Computed values

NaCl-type cesium fluoride, uniaxially strained by +0.8% along [001] | DFT (PBEsol) | lowest optical-branch frequency at the BZ center (negative for an imaginary mode): 107.8 1/cm
β-dimolybdenum nitride | DFT (PBEsol) | lowest optical-branch frequency at the BZ center (negative for an imaginary mode): -51.84 1/cm
Sn2CdS2Se (No. 156) | r2SCAN meta-GGA | lowest optical-branch frequency at the BZ center (negative for an imaginary mode): 35.46 1/cm
Na2MgSnSe4 (No. 82), under 2 GPa | r²SCAN+D3(BJ)-ATM | lowest optical-branch frequency at the BZ center (negative for an imaginary mode): 59.50 1/cm | average high-frequency dielectric constant: 4.952 | isotropically averaged refractive index n(λ → ∞): 2.225 | extraordinary minus ordinary refractive index: -0.051
Hf3Ru2Fe (No. 123) | MACE-MPA-0 (machine-learned potential) | lowest optical-branch frequency at the BZ center (negative for an imaginary mode): 63.90 1/cm
ordered Zr0.5Ti0.5Zn2 (No. 216) | HSE06 hybrid DFT | lowest optical-branch frequency at the BZ center (negative for an imaginary mode): 106.7 1/cm
Sr2CdAsSb (Cmc21), +0.5% biaxial strain in the (010) plane | r2SCAN meta-GGA | lowest optical-branch frequency at the BZ center (negative for an imaginary mode): 51.00 1/cm
C2Cl4S2 (No. 14) | HSE06+D3(BJ) | lowest optical-branch frequency at the BZ center (negative for an imaginary mode): 17.20 1/cm